Computed values

1. Al<sub>3</sub>InS<sub>6</sub> in R3, no. 146: r2SCAN E<sub>f</sub> -1.10 eV per atom
2. Ni<sub>2</sub>P<sub>2</sub>Sc in P-3m1, no. 164: LDA (remark: doubtful: it includes the strain energy of another functional's geometry) E<sub>f</sub> -1.00 eV per atom